DFT results

Sr2BiAlO6 (No. 87) by r²SCAN -> mean Sr Bader volume 15.7 Å^3, mean Bi Bader volume 11.6 Å^3, mean Al Bader volume 3.3 Å^3, mean O Bader volume 13.1 Å^3
Ce7O12 (No. 148) by r²SCAN+U -> volume-specific absorption cross-section σ_abs/V of a small sphere in H₂O (400–700 nm) 0.44 μm²/μm³, volume-specific absorption cross-section σ_abs/V of a small sphere in H₂O (700–1350 nm) 0.64 μm²/μm³
Sr2Np2N5 (Ima2) by r²SCAN -> minimum neptunium–nitrogen bond distance d_min 2.02 Å, minimum strontium–nitrogen bond distance d_min 2.56 Å
CaPt2Ge2 (No. 129) by r²SCAN -> hyperbolic window width 0.00 eV, absorptive part ε2 of the interband dielectric function averaged from 800 to 2500 nm 40